[r2SCAN+rVV10] C₃₄H₃₂N₄O₈Zn₂ (space group P1̄): K0 = 16 GPa
[DFT (r2SCAN)] La₅Fe₂B₆ (space group R3̄m): K0 = 58 GPa
[DFT (r2SCAN)] Ba₈Ge₂Si (space group C2/m): K0 = 17 GPa
[DFT (r2SCAN)] La3Ni8Ag (space group R3m): K0 = 116 GPa
[r2SCAN+U] InV₂O₅ (space group Cmcm): K0 = 174 GPa
[DFT (r2SCAN)] MgZn4Ga2 (space group P-1): K0 = 61 GPa
[r2SCAN+rVV10] CrNb₂S₆ (space group C2/m): K0 = 40 GPa
[DFT (r2SCAN)] Sc2Pd2Al (space group Immm): K0 = 117 GPa
[DFT (r2SCAN)] CaLaCu₂O₅ (space group P4/mmm): K0 = 147 GPa
[DFT (r2SCAN)] VPt₆Zn (space group P4/mmm): K0 = 246 GPa
[r2SCAN+rVV10] CuPS₄ (space group C2/c): K0 = 18 GPa
[DFT (r2SCAN)] NH₄ZnBP₂O₈ (space group P1̄): K0 = 46 GPa